First-principles data

AuMnZn6 (space group P4/mmm), antiferromagnetic order between adjacent (110) planes
functional: DFT-PBEsol
density of states within about 0.4 eV of the Fermi energy: 0.373 states/eV per atom
highest spin moment of any atom: 2.896 Bohr magnetons
ΔE vs. FM start: 51.28 meV per Mn atom

As3Ga4In3Sb4 (space group R3m), ε_biax = +2.4% in the (0001) plane
functional: DFT-PBEsol
volume: 29.5 Å3/atom